Q: What does DFT (PBEsol) give for the band of the Si-H stretch of SiH bonded to Cl and two Si (one mode per cell) at the reacting site before the step Cl* + H* → HCl(g) (with both atoms from the first of two neighbouring top atoms that aren't dimerised (SiH-Cl and GeH-H); each site atom also has an outer H) on otherwise H-covered Si(001)-2×1 (2.4 nm² cell) (remark: not checked against measurements)?
A: The per-cell infrared absorption intensity for light polarized normal to the surface is 0.0 km/mol.

Task: estimate the DFT (PBEsol) result for the band of the Si-O stretch of OH bonded to Si (mixed with the bend of OH bonded to Si; motion of the slab's own bonds; 4 modes per cell) at the reacting site before the step O-H* + InMe3 → O-InMe2* + CH4 on low-cristobalite SiO₂(101) (single-silanol coverage: 4.9 nm⁻²) (1.6 nm² cell) (remark: not checked against measurements; rough, from few k-points).
Answer: sum of the two in-plane components of the infrared intensity per cell 610 km/mol

Q: What does DFT (PBEsol) give for the band of the bend of NH bonded to two Si (mixed with the antisymmetric Si-N stretch of NH bonded to two Si; 6 modes per cell) on β-Si3N4(10-10) with 4.5 NH2 and 4.5 NH per nm² (1.3 nm² cell) (remark: not checked against measurements; rough, from few k-points)?
A: The sum of the two in-plane components of the infrared intensity per cell is 1300 km/mol.

Q: What does DFT (PBEsol) give for the band of the Hf-Cl stretch of Cl bonded to Hf (one mode per cell) at the reacting site after the step O-H* + O-HfCl3* → (O)2HfCl2* + HCl (earlier: HfCl4 binds at O-H and loses Cl as HCl) on hydroxylated α-Al₂O₃(0001) surface with 15.3 bridging OH groups per nm² (1.4 nm² cell) (remark: not checked against measurements; the product may have lower forms; less sure, as it couples to atoms that were held)?
A: The per-cell infrared absorption intensity for light polarized normal to the surface is 3.2 km/mol.

Q: What does rev-vdW-DF2 give for the band of the symmetric C-H stretch of CH2 bonded to C and N (2 modes per cell) at the reacting site after the step O-H* + Hf(NEtMe)4 → O-Hf(NEtMe)3* + HNEtMe on Ge(100)-(2×1) with coadsorbed OH and H (one pair per dimer, all OH along one edge of the dimer row) (1.3 nm² cell) (remark: not checked against measurements; the product may have lower forms)?
A: The per-cell infrared absorption intensity for light polarized normal to the surface is 14 km/mol.